{"formula": "Ga", "sg": "Cmce", "case": "(010) surface, 15.6 Å film", "xc": "PBE", "E_surf [J m⁻²]": 0.82, "expt.": "Ga (Cmce): mean surface energy 0.77 J/m² (293 K)"}
{"formula": "MgCdSe2(110)", "sg": "Pmn2_1, No. 31", "case": "7.6 Å thick film", "xc": "r2SCAN", "remark": "doubtful: it includes the strain energy of another functional's geometry", "E_surf [J m⁻²]": 0.81}
{"formula": "half-Heusler hafnium nickel tin(110)", "case": "10.8 Å thick film", "xc": "r2SCAN", "E_surf [J m⁻²]": 2.11}
{"formula": "BaCdPF(100)", "sg": "P4/nmm, No. 129", "case": "6.6 Å thick film", "xc": "PBE+D3(BJ)", "remark": "doubtful: it includes the strain energy of another functional's geometry", "E_surf [J m⁻²]": 0.89}
{"formula": "ScInN2(11-20)", "sg": "R-3m, No. 166", "case": "4.9 Å thick film", "xc": "PBE", "remark": "doubtful: it includes the strain energy of another functional's geometry", "E_surf [J m⁻²]": 2.21}
{"formula": "hcp iron(0001)", "case": "3.8 Å thick film", "xc": "MEAM (force field)", "E_surf [J m⁻²]": 2.10, "expt.": "Fe (phase not stated): mean surface energy 2.1 J/m² (generally measured just below melting point)"}
{"formula": "LaTaO4", "sg": "C2/c", "case": "(010) surface, 5.7 Å film", "xc": "PBEsol", "E_surf [J m⁻²]": 1.14}
{"formula": "In3PAs2", "sg": "Imm2", "case": "(010) surface, 12.8 Å film", "xc": "PET-OMat-S (machine-learned potential)", "E_surf [J m⁻²]": 0.45}
{"formula": "YScN2", "sg": "P4/mmm", "case": "(110) surface, 11.8 Å film", "xc": "PBE", "E_surf [J m⁻²]": 0.91}
{"formula": "marcasite-type nickel diarsenide(100)", "case": "11.7 Å thick film", "xc": "LDA", "E_surf [J m⁻²]": 1.62}
{"formula": "Mg2ZnO3(001)", "sg": "Immm, No. 71", "case": "17.9 Å thick film", "xc": "PET-OMat-S (machine-learned potential)", "E_surf [J m⁻²]": 2.01}
{"formula": "gamma-cuprous bromide(110)", "sg": "F-43m, No. 216", "case": "11.9 Å thick film", "xc": "RPBE", "remark": "doubtful: it includes the strain energy of another functional's geometry", "E_surf [J m⁻²]": -0.18}
{"formula": "MoIr(10-10)", "sg": "R-3m, No. 166", "case": "3.9 Å thick film", "xc": "MACE-MPA-0 (machine-learned potential)", "E_surf [J m⁻²]": 2.59}
{"formula": "Ti2CO(10-10)", "sg": "R-3m, No. 166", "case": "3.5 Å thick film", "xc": "PBE", "remark": "doubtful: it includes the strain energy of another functional's geometry", "E_surf [J m⁻²]": 2.49}
{"formula": "distrontium cuprate (Sr2CuO3)", "sg": "Immm, No. 71", "case": "(010) slab, 7.8 Å thick film", "xc": "PBEsol", "E_surf [J m⁻²]": 1.01}
{"formula": "ZrTiO4", "sg": "P2/c", "case": "(001) surface, 7.7 Å film", "xc": "PBE", "E_surf [J m⁻²]": 0.95}
{"formula": "Mn2FeNi(110)", "sg": "P4/mmm, No. 123", "case": "8.0 Å thick film", "xc": "r2SCAN", "remark": "doubtful: it includes the strain energy of another functional's geometry", "E_surf [J m⁻²]": 2.54}
{"formula": "HfCoNiSi2(100)", "sg": "I-4m2, No. 119", "case": "5.5 Å thick film", "xc": "PBE", "E_surf [J m⁻²]": 2.49}
{"formula": "α-PbO2-type SnO2", "sg": "Pbcn", "case": "(001) surface, 7.9 Å film", "xc": "PBE", "remark": "doubtful: it includes the strain energy of another functional's geometry", "E_surf [J m⁻²]": 1.34}
{"formula": "PbFCl-type SrFBr(100)", "case": "10.4 Å thick film", "xc": "r2SCAN", "E_surf [J m⁻²]": 0.53}
{"formula": "Ti2Mo2CN", "sg": "I-4m2", "case": "(100) surface, 6.4 Å film", "xc": "RPBE", "remark": "doubtful: it includes the strain energy of another functional's geometry", "E_surf [J m⁻²]": 1.85}
{"formula": "2H delafossite cuprous aluminate(11-20)", "case": "5.7 Å thick film", "xc": "PBEsol", "E_surf [J m⁻²]": 1.38}
{"formula": "SnGeSeTe", "sg": "Cm", "case": "(010) surface, 4.2 Å film", "xc": "PET-OMat-S (machine-learned potential)", "E_surf [J m⁻²]": 0.15}
{"formula": "Ba3Ge2(100)", "sg": "P4_32_12, No. 96", "case": "12.5 Å thick film", "xc": "r2SCAN", "remark": "doubtful: it includes the strain energy of another functional's geometry", "E_surf [J m⁻²]": 0.61}
{"formula": "hcp Pb", "sg": "P63/mmc", "case": "(0001) surface, 11.9 Å film", "xc": "MEAM (force field)", "E_surf [J m⁻²]": 0.35, "expt.": "Pb (fcc, Fm-3m): mean surface energy 0.56 J/m²"}
{"formula": "GaInAsSb(11-20)", "sg": "R3m, No. 160", "case": "8.8 Å thick film", "xc": "PET-OMat-S (machine-learned potential)", "E_surf [J m⁻²]": 0.29}
{"formula": "InAlPAs", "sg": "R3m", "case": "(11-20) surface, 4.1 Å film", "xc": "PET-MAD-S 1.6 (machine-learned potential)", "E_surf [J m⁻²]": 0.56}
{"formula": "Pb2SSe(11-20)", "sg": "P3m1, No. 156", "case": "10.4 Å thick film", "xc": "PET-MAD-S 1.6 (machine-learned potential)", "E_surf [J m⁻²]": 0.40}
{"formula": "B2 AlPt(110)", "case": "8.7 Å thick film", "xc": "PBEsol", "E_surf [J m⁻²]": 1.17}
{"formula": "B2AsSb", "sg": "R3m", "case": "(11-20) surface, 8.9 Å film", "xc": "WC", "E_surf [J m⁻²]": 1.37}
{"formula": "HfVSi4(010)", "sg": "Amm2, No. 38", "case": "3.6 Å thick film", "xc": "r2SCAN", "E_surf [J m⁻²]": 2.01}
{"formula": "PtAgCu3(11-20)", "sg": "R3m, No. 160", "case": "5.5 Å thick film", "xc": "r2SCAN", "remark": "doubtful: it includes the strain energy of another functional's geometry", "E_surf [J m⁻²]": 1.58}